monoclinic KBiTiO4 (P21/c, #14) | r2SCAN meta-GGA | Bi quadrupolar coupling magnitude: 337 MHz | highest pure quadrupole resonance frequency of bismuth: 55.7 MHz | titanium electric field gradient (V_zz): 2.43 ×10²¹ V/m² | asymmetry parameter of the electric field gradient at Ti: 0.55 | Ti quadrupolar coupling magnitude: 14.5 MHz | highest pure quadrupole resonance frequency of titanium: 3.02 MHz